DFT results

Compound	Symmetry	System	Method	Result
monoclinic Ca5La2Ti8O24	Pm	-	PBE0	magnetic moment per atom 0.00 μB per atom
(211) cubic Mg4NiRh6Bi6 surface	Im-3m	non-spin-polarized	r2SCAN+rVV10	surface energy γ 1.00 J/m2
Mg4Te2SeS	I-42m	-	HSE06	calculated Eg (direct) 2.73 eV; calculated Eg^SOC 2.48 eV
triclinic SnMoAs22Te12Se24	P1	-	HSE06	calculated band gap 0.11 eV